Task: estimate the PET-OMat-S (machine-learned potential) result for hexagonal molybdenum monoarsenide (P63/mmc, hexagonal).
Answer: formation energy from the elements -0.15 eV per atom

Task: estimate the PBEsol+D3(BJ)-ATM result for monoclinic S5Se3Zr4 (Cm, monoclinic).
Answer: formation energy from the elements -1.55 eV per atom

Task: estimate the PET-OMat-S (machine-learned potential) result for monoclinic Ga2Ge2Te5 (Cm, monoclinic).
Answer: formation energy from the elements -0.10 eV per atom

Task: estimate the PET-MAD-S 1.6 (machine-learned potential) result for rhombohedral As2Ga4NP (R3m, rhombohedral).
Answer: formation energy from the elements -0.28 eV per atom

Task: estimate the DFT (PBE) result for Ta4InTe4Se4 (F-43m).
Answer: formation energy from the elements -0.54 eV per atom

Q: What does DFT (PBEsol) give for monoclinic CdNb2O7Zn (C2, monoclinic)?
A: The formation energy from the elements is -2.20 eV per atom.

Task: estimate the r²SCAN+D3(BJ) result for orthorhombic HgMg3S2Se2 (Cmm2, orthorhombic).
Answer: formation energy from the elements -1.23 eV per atom

Task: estimate the WC result for monoclinic GePt8Si7 (Pm, monoclinic) (remark: doubtful: it includes the strain energy of another functional's geometry).
Answer: formation energy from the elements -0.67 eV per atom

Q: What does PET-MAD-S 1.6 (machine-learned potential) give for WC-type molybdenum mononitride (P-6m2, hexagonal)?
A: The formation energy from the elements is -0.44 eV per atom.
When MoN (phase not stated) is measured, the formation enthalpy is -70 kJ/mol.

Task: estimate the r²SCAN+rVV10 result for orthorhombic Mo2S3Se (Pmn21, orthorhombic) (remark: doubtful: it includes the strain energy of another functional's geometry).
Answer: formation energy from the elements -0.97 eV per atom

Task: estimate the DFT (PBE) result for cubic F6IrTl3 (Fm-3m, cubic).
Answer: formation energy from the elements -1.59 eV per atom

Task: estimate the r2SCAN meta-GGA result for cubic In4N3P (P-43m, cubic).
Answer: formation energy from the elements -0.02 eV per atom

Task: estimate the r²SCAN+D3(BJ) result for trigonal Nb2S3Se (P3m1, trigonal).
Answer: formation energy from the elements -1.20 eV per atom

Q: What does DFT (PBE) give for a 2D sheet of HfMoSe6Zr?
A: The formation energy from the elements is -0.98 eV per atom.

Q: What does MACE-MPA-0 (machine-learned potential) give for 6H-SiC (P63mc) (started as P63mc (form 2))?
A: The formation energy from the elements is -0.28 eV per atom.
When SiC (P63mc) is measured, the formation enthalpy is -65.2 kJ/mol (6H, 298 K).

Task: estimate the PET-MAD-S 1.6 (machine-learned potential) result for trigonal CN3Nb4 (P-3m1, trigonal).
Answer: formation energy from the elements -1.18 eV per atom

Q: What does DFT (PBE) give for tetragonal AuGaMn2 (P4/mmm, tetragonal)?
A: The formation energy from the elements is -0.05 eV per atom.

Task: estimate the SCAN result for rhombohedral GaN4Y3 (R-3m, rhombohedral) (remark: doubtful: it includes the strain energy of another functional's geometry).
Answer: formation energy from the elements -1.49 eV per atom

Task: estimate the PBE+D3(BJ) result for MoTiSTe3 (P3m1).
Answer: formation energy from the elements -0.63 eV per atom

Q: What does PET-OMat-S (machine-learned potential) give for Ga2Al2N3As (P3m1)?
A: The formation energy from the elements is -0.61 eV per atom.

Task: estimate the DFT (PBEsol) result for Bi2TaNb3Ge4Sb2 (I4mm).
Answer: formation energy from the elements -0.26 eV per atom

Q: What does DFT-LDA give for cubic tritin tetranitride (I-43d, cubic)?
A: The formation energy from the elements is 0.04 eV per atom.

Task: estimate the MACE-MPA-0 (machine-learned potential) result for orthorhombic AgIn4 (Ccce, orthorhombic).
Answer: formation energy from the elements 0.00 eV per atom

Task: estimate the revPBE result for hexagonal HgMg3 (P63/mmc, hexagonal) (remark: doubtful: it includes the strain energy of another functional's geometry).
Answer: formation energy from the elements -0.21 eV per atom
Measurements on HgMg3 (phase not stated) find a formation enthalpy of -84.5 kJ/mol (298 K, Knudsen effusion mass spectrometry).

Task: estimate the rev-vdW-DF2 result for trigonal C2Si2SnTi (P3m1, trigonal).
Answer: formation energy from the elements 0.09 eV per atom

Q: What does MACE-MPA-0 (machine-learned potential) give for monoclinic Ge3Ni3RuSi (Pm, monoclinic)?
A: The formation energy from the elements is -0.35 eV per atom.

Task: estimate the DFT (PBE) result for In2Ga2P3Bi (Cm).
Answer: formation energy from the elements -0.17 eV per atom

Q: What does PET-OMat-S (machine-learned potential) give for a 2D sheet of Bi2SrTe4?
A: The formation energy from the elements is -0.63 eV per atom.

Task: estimate the r2SCAN meta-GGA result for hexagonal BeLa2Sb2Te (P-6m2, hexagonal).
Answer: formation energy from the elements -0.83 eV per atom

Q: What does revTPSS give for SrCaVO4 (I4mm) (remark: doubtful: it includes the strain energy of another functional's geometry)?
A: The formation energy from the elements is -2.79 eV per atom.

Task: estimate the SevenNet-0 (machine-learned potential) result for monoclinic Ag2CoSn (Pm, monoclinic) (remark: doubtful: it relaxed to a cell whose proportions differ from the given one's by over 8%).
Answer: formation energy from the elements 0.14 eV per atom

Q: What does DFT (PBE) give for LuScMn2O6 (P-3m1) (remark: doubtful: it includes the strain energy of another functional's geometry)?
A: The formation energy from the elements is -2.65 eV per atom.